Crystal & Symmetry & System & Theory & Remark & Formation energy per atom [eV/atom] & experimental value \\
\hline
InAlO3 & Cm & - & r²SCAN+rVV10 & doubtful: it includes the strain energy of another functional's geometry & -2.49 & - \\
TaWMo₂N₄ & P3m1, #156 & - & PET-MAD-S 1.6 (machine-learned potential) & - & -0.38 & - \\
CuNiSe₂ & P3m1, #156 & - & PET-OMat-S (machine-learned potential) & - & -0.15 & - \\
RuNiCu3 & I4mm & - & PET-OMat-S (machine-learned potential) & - & 0.17 & - \\
Be₂Os & P6₃/mmc, #194 & - & PW91 & doubtful: it includes the strain energy of another functional's geometry & -0.25 & - \\
4H-silicon carbide & P6₃mc, #186 & initially P63mc, polymorph 1 & PBE+D3(BJ) & doubtful: it includes the strain energy of another functional's geometry & -0.30 & formation enthalpy -66.6 kJ/mol (4H) \\
TaSiC₂ & P3m1, #156 & - & DFT-PBE & doubtful: it includes the strain energy of another functional's geometry & 0.01 & - \\
Pt₃NiSi₄ & Pmc2₁, #26 & - & DFT-PBEsol & doubtful: it includes the strain energy of another functional's geometry & -0.68 & - \\
GeS & R3m & - & rev-vdW-DF2 & - & -0.36 & GeS (Pnma): formation enthalpy -69 kJ/mol (298 K) \\
ordered Al₀.₂₅Ga₀.₇₅N & P3m1, #156 & - & DFT-PBE & - & -0.69 & - \\
ordered Hf₀.₅Zr₀.₅B & P4/mmm, #123 & - & DFT-PBE & - & -0.40 & - \\
Cr₄GaAlC₂ & P6̄m2, #187 & - & optB88-vdW & doubtful: it includes the strain energy of another functional's geometry & -0.19 & - \\
HfGeSi₂O₈ & C2/m, #12 & - & SevenNet-0 (machine-learned potential) & - & -2.51 & - \\
HfMo2N3 & C2/m & C2/m order with 50% unlike pairs & DFT-PBE & doubtful: it includes the strain energy of another functional's geometry & -0.83 & - \\
Sn₂NbZrO₆ & P4/mmm, #123 & - & DFT-PBEsol & - & -2.20 & - \\
ordered In₀.₅Ga₀.₅Te & I4/mcm, #140 & - & PET-MAD-S 1.6 (machine-learned potential) & - & -0.27 & - \\